Q: What does r²SCAN on r²SCAN+rVV10 geometries give for intact adsorbed acetic acid on Mo(110) surface with a 1/2 ML (2×1) oxygen overlayer in threefold sites (surface coverage 0.89 nm⁻²)?
A: The work function with the adsorbate present is 4.19 eV.

Task: estimate the r²SCAN on r²SCAN+rVV10 geometries result for reacted HF (split into F (on Al and Ru) and H (on Ru)) on bare RuAl(110) (coverage 1.00 per nm²) (remark: other products may be lower).
Answer: work function with the adsorbate present 4.89 eV

Q: What does r²SCAN on r²SCAN+rVV10 geometries give for intact adsorbed CF3 on adsorbate-free (111) surface of CoSi2 with Si/Co/Si as its top three atomic layers (surface coverage 0.91 nm⁻²) (remark: at best metastable, as a reacted form is lower)?
A: The work function with the adsorbate present is 5.60 eV.

Task: estimate the r²SCAN on r²SCAN+rVV10 geometries result for intact adsorbed NO on Ru(0001)-(1×1)-H with H in all fcc hollows (surface coverage 0.99 nm⁻²) (remark: a bond of the surface opens).
Answer: work function with the adsorbate present 5.25 eV

Q: What does r²SCAN on r²SCAN+rVV10 geometries give for intact adsorbed EtOH on clean Rh(111) surface (surface coverage 1.01 nm⁻²)?
A: The work function with the adsorbate present is 4.24 eV.

Task: estimate the r²SCAN on r²SCAN+rVV10 geometries result for intact adsorbed InMe3 on Ir(111), with a quarter layer of O in fcc hollows (2×2) (coverage 0.98 per nm²) (remark: at best metastable, as a reacted form is lower).
Answer: work function with the adsorbate present 5.46 eV

Task: estimate the r²SCAN on r²SCAN+rVV10 geometries result for intact adsorbed SiCl4 on TiN(100) (clean surface) (surface coverage 0.86 nm⁻²) (remark: at best metastable, as a reacted form is lower).
Answer: work function with the adsorbate present 3.60 eV

Task: estimate the r²SCAN on r²SCAN+rVV10 geometries result for intact adsorbed HCOOH on clean (001) face of TiSi2 in the C54 structure (surface coverage 0.64 nm⁻²) (remark: the thin slab distorts; the surface is metastable, as it has a lower form).
Answer: work function with the adsorbate present 3.52 eV

Q: What does r²SCAN on r²SCAN+rVV10 geometries give for intact adsorbed HCHO on NiAl(110) (clean surface) (surface coverage 1.08 nm⁻²)?
A: The work function with the adsorbate present is 4.57 eV.

Task: estimate the r²SCAN on r²SCAN+rVV10 geometries result for reacted XeF2 (split into Xe (on Ni) and 2 × F (on Si)) on clean NiSi(010) (Pnma setting, b the shortest axis) (surface coverage 0.89 nm⁻²) (remark: the thin slab distorts; the surface is metastable, as it has a lower form; other products may be lower).
Answer: work function with the adsorbate present 4.75 eV

Task: estimate the r²SCAN on r²SCAN+rVV10 geometries result for intact adsorbed pyridine on bare Cu(100) (coverage 0.99 per nm²).
Answer: work function with the adsorbate present 3.81 eV

Q: What does r²SCAN on r²SCAN+rVV10 geometries give for reacted CF4 (split into CF2 (on Ta) and 2 × F (on Ta)) on clean, distorted cubic TaN(100) surface (surface coverage 0.65 nm⁻²) (remark: the thin slab distorts; the surface is metastable, as it has a lower form; other products may be lower)?
A: The work function with the adsorbate present is 4.00 eV.

Q: What does r²SCAN on r²SCAN+rVV10 geometries give for reacted acetic acid (split into C2H3O (on Ta) and OH (on Ta)) on clean Ta(110) surface (surface coverage 0.81 nm⁻²) (remark: other products may be lower)?
A: The work function with the adsorbate present is 4.16 eV.

Task: estimate the r²SCAN on r²SCAN+rVV10 geometries result for intact adsorbed MeSH on clean Co(0001) surface (surface coverage 1.19 nm⁻²) (remark: at best metastable, as a reacted form is lower).
Answer: work function with the adsorbate present 3.74 eV